r2SCAN+rVV10 gives the reaction C3H9OSi* + H* → C3H10OSi at a full inhibitor layer of hexamethyldisilazane (bound by SiMe3(NHSiMe3) + H* → SiC3H9* + SiC3H11N; 2.8 per nm²) on a-SiO2 (4.1 OH/nm²) (1.45 nm² cell) (remark: this method missed its lab check on layers' densities and losses; one patch of a glass that a learned potential made; the slab has a lower form) a ΔE_r (products adsorbed on the surface) of 1.48 eV, a reaction energy including product desorption of 2.16 eV and a ΔE_des (gaseous product) of 0.68 eV.
r2SCAN gives low-density amorphous InGaZnO4 (mass density 5.24 g/cm³) containing an O_i defect (charge -2, as an oxide ion, with O bonded to Ga at 1.84 Å, Zn at 1.90 Å, In at 2.14 Å) (remark: a learned potential made the glass) a highest harmonic wavenumber of the defect with the host atoms frozen of 653 cm⁻¹ and a net Bader charge of that oxygen atom of -1.30 e.
HSE06 ΔSCF on r2SCAN geometries predicts that substitutional Os on the Zn site (Os_Zn) in wurtzite zinc(II) oxide (P63mc) (charge +2, atom: O with 1 Os at 1.91 Å and 3 Zn at 2.06 to 2.11 Å, 1.9 Å from the defect) (remark: such values missed their lab check) has an O 1s BE shift vs. pristine crystal of 1.82 eV.
PBEsol ΔSCF on r2SCAN+rVV10 geometries predicts that a C atom (in a molecule with no bond to the surface; bonded to H, N and C; one of 2 alike) of intact adsorbed pyrrole on a-Al2O3 (7.2 OH/nm²) (coverage 0.90 per nm²) (remark: not checked against measurements; one small patch, and a learned potential made the glass; the surface is metastable, as it has a lower form; a bond of the surface opens) has a core-level C 1s binding-energy shift (relative to C bonded to H, N and C in gaseous pyrrole) of -1.08 eV.
binary-encounter-Bethe (BEB) theory on Hartree-Fock orbitals with an ωB97M-V threshold predicts that gaseous InCl(OiPr) (name: chloro(isopropoxo)indium) (remark: not checked against measurements) has an electron-impact total ionization cross section (TICS) at 10 eV of 0.173 Å², an electron-impact total ionization cross section (TICS) at 12 eV of 0.454 Å², an electron-impact total ionization cross section (TICS) at 15 eV of 1.96 Å², an electron-impact total ionization cross section (TICS) at 20 eV of 5.42 Å², an electron-impact total ionization cross section (TICS) at 30 eV of 10.4 Å² and an electron-impact total ionization cross section (TICS) at 50 eV of 14.9 Å².
HSE06 on r2SCAN+rVV10 geometries gives w-AlN with 12.5% Zr and 4.17% compensating vacancies on the cation sublattice (stress-free, one quasi-random Al40Zr6N48 cell, lowest unconstrained path found for polarization reversal in 48 formula units) a calculated band gap (at the transition state) of 3.88 eV.
PBE0-D3(BJ)//ωB97X-D3(BJ) gives the gas-phase dissociation IrF2 → IrF + F (remark: not checked against measurements) a bond strength (BDE, 0 K) of 4.87 eV.
scalar-relativistic r2SCAN predicts that an isolated pair of neutral As and Sr atoms (lowest electronic state found, the interaction energy over the bare nuclei's repulsion) (remark: not checked against measurements) has a Coulomb screening factor for atoms 0.7 Å apart of 0.0241, a Coulomb screening factor for atoms 0.8 Å apart of 0.0166, a Coulomb screening factor for atoms 0.9 Å apart of 0.0120, a Coulomb screening factor for atoms 1 Å apart of 0.00879, a Coulomb screening factor for atoms 1.1 Å apart of 0.00648 and a Coulomb screening factor for atoms 1.2 Å apart of 0.00474.
rev-vdW-DF2//r2SCAN+rVV10 predicts that the reaction Mo(PhEt)2 → Mo(PhEt)* + PhEt* (Mo(PhEt)2 = bis(ethylbenzene)molybdenum) at a full inhibitor layer of bis(dimethylamino)dimethylsilane (bound by SiMe2(NMe2)2 → SiC4H12N* + C2H6N*; 1.1 per nm²) on clean (100)-oriented TiN surface (1.78 nm² cell) (remark: not checked against measurements; a structure isn't fully relaxed; from a constrained structure, not a true saddle) has a transition-state energy relative to the separated reactants of 4.03 eV and a change in transition-state energy on inhibition, inhibited minus uninhibited, most favourable site on each surface of 3.82 eV.
ωB97M-V/SMD//B3LYP-D4 predicts that the aqueous oxidation of the Ge-Ge bond of GeH2(GeH3)-GeH3 (a cluster model of germanium) by peracetic acid with HF (3 further explicit waters, etchant at 1 mol/L, its parts already together, one-step oxidation) (remark: this method missed its lab check; probably too high, as this functional overestimates saddles with a long O-O bond) has a Gibbs energy of the transition state relative to the separated reactants (2 Ge-O bonds form, Ge-Ge breaks, O-O breaks and H transfer, 25 °C) of 154.8 kJ/mol.
r2SCAN gives interstitial H near the interface of SiO2 on Si(110) (0.0 Å into the Si from interface 2, bonded to 1 O at charge +1, bonded to 1 Si at charge -1) (remark: one site in one model; a metastable level in HSE06; a charge may be bound only by the small cell; the same calculation in HSE06 missed its lab check) a 0/-1 trap level above the silicon valence band edge of 0.33 eV.
r2SCAN-D4//ωB97X-D3(BJ) gives the gas-phase ion-pair formation e⁻ + Ru(O)H → RuO⁺ + H⁻ + e⁻ (remark: not checked against measurements; a ground state's spin is unsure) a thermodynamic energy threshold E_thr at 0 K of 11.27 eV.